First-principles data

With r²SCAN, we obtain for Sr2Rh (Fm-3m, No. 225) a bulk modulus of 34 GPa. Calculations on cryolite-type Na3CuF6 with r2SCAN+rVV10 yield a bulk modulus of 58 GPa. With r²SCAN, we obtain for NaCdGe (P21/c, No. 14) a bulk modulus of 35 GPa. Calculations on Ca2HoTaO6 (P21/c, No. 14) with r²SCAN yield a bulk modulus of 157 GPa. Calculations on Hf2TiSi2 (P4/mbm) with r²SCAN yield a bulk modulus of 151 GPa. Calculations on Rb4CuSi2O7 (P-1, No. 2) with r²SCAN yield a bulk modulus of 37 GPa. Calculations on Sc2Mo3O12 (Pbcn, No. 60) with r²SCAN yield a bulk modulus of 33 GPa. Calculations on GdMn2Ge2 (I4/mmm) with r²SCAN yield a bulk modulus of 82 GPa. Calculations on Zr2TiN (Immm) with GGA-PBEsol yield a bulk modulus of 149 GPa. Calculations on Hf3MoCu2 (Cmmm) with r²SCAN yield a bulk modulus of 141 GPa. Calculations on G-phase Nb6Co16Ge7 with r²SCAN yield a bulk modulus of 208 GPa. With r2SCAN+rVV10, we obtain for AgAuTeSe3 (P21/m) a bulk modulus of 36 GPa.